Simulation summary

- KTlBiF6 (P21/c): r2SCAN meta-GGA shear modulus 17 GPa, Young's modulus 45 GPa
- monoclinic CrMn$_{4}$C$_{2}$ (No. 15): r2SCAN meta-GGA shear modulus 76 GPa, Young's modulus 193 GPa
- orthorhombic YFeSi (No. 62): r2SCAN meta-GGA shear modulus 55 GPa, Young's modulus 138 GPa
- trigonal MnCo$_{4}$Ru$_{2}$B$_{5}$ (No. 164): r2SCAN meta-GGA shear modulus 82 GPa, Young's modulus 219 GPa
- Sc4Ti2CO3N2 (P-3m1): r2SCAN meta-GGA shear modulus 140 GPa, Young's modulus 342 GPa
- monoclinic FeAlRh$_{2}$O$_{6}$ (No. 8): r²SCAN+U shear modulus 66 GPa, Young's modulus 176 GPa
- Na4Mn2Sc3RhO10 (Cm): r2SCAN meta-GGA shear modulus 71 GPa, Young's modulus 179 GPa
- monoclinic CaSO$_{4}$ (No. 8): r2SCAN meta-GGA shear modulus 6 GPa, Young's modulus 16 GPa [measured: CaSO4 (anhydrite, Cmcm): shear modulus = 34 GPa, Young's modulus = 79 GPa]
- orthorhombic ScRhB (No. 55): r2SCAN meta-GGA shear modulus 102 GPa, Young's modulus 258 GPa
- tetragonal Ge (No. 88): r2SCAN meta-GGA shear modulus 53 GPa, Young's modulus 125 GPa [measured: Ge (Fd-3m): shear modulus = 54.8 GPa, Young's modulus = 131.7 GPa (298 K)]
- orthorhombic Mg$_{2}$CoB$_{2}$ (No. 55): r2SCAN meta-GGA shear modulus 73.2 GPa, Young's modulus 172 GPa
- cubic Ni$_{2}$Cu$_{3}$ (No. 213): r2SCAN meta-GGA shear modulus 68 GPa, Young's modulus 180 GPa
- half-Heusler MgCuSb (No. 216): r2SCAN meta-GGA shear modulus 44 GPa, Young's modulus 110 GPa
- rhombohedral Sr$_{3}$As$_{4}$O$_{12}$Cl$_{2}$ (No. 148): r²SCAN+rVV10 shear modulus 46.8 GPa, Young's modulus 120 GPa
- NaCdAs (Pnma): r²SCAN+rVV10 shear modulus 24 GPa, Young's modulus 61 GPa
- Ti3Sn (Cmcm): r2SCAN meta-GGA shear modulus 53 GPa, Young's modulus 137 GPa
- KMgAlIrO6 (P312): r²SCAN+rVV10 shear modulus 32 GPa, Young's modulus 82 GPa
- monoclinic Ca$_{8}$La$_{4}$Ni$_{3}$Ti$_{6}$N$_{18}$ (No. 12): r2SCAN meta-GGA shear modulus 42 GPa, Young's modulus 112 GPa
- orthorhombic Ru$_{3}$O$_{5}$(OH) (No. 31): r2SCAN meta-GGA shear modulus 99 GPa, Young's modulus 259 GPa
- LiTa3N4 (Pmma): r2SCAN meta-GGA shear modulus 207 GPa, Young's modulus 502 GPa
- orthorhombic LiGaAl$_{2}$As$_{2}$Se$_{2}$ (No. 26): r2SCAN meta-GGA shear modulus 28 GPa, Young's modulus 70 GPa
- RbK3Na2Al2H12 (P4/nmm, #129): r2SCAN meta-GGA shear modulus 24 GPa, Young's modulus 57 GPa
- tetragonal PbV$_{4}$O$_{9}$ (No. 85): r²SCAN+U shear modulus 36 GPa, Young's modulus 87 GPa
- cubic Dy$_{2}$MgS$_{4}$ (No. 227): r2SCAN meta-GGA shear modulus 27 GPa, Young's modulus 71 GPa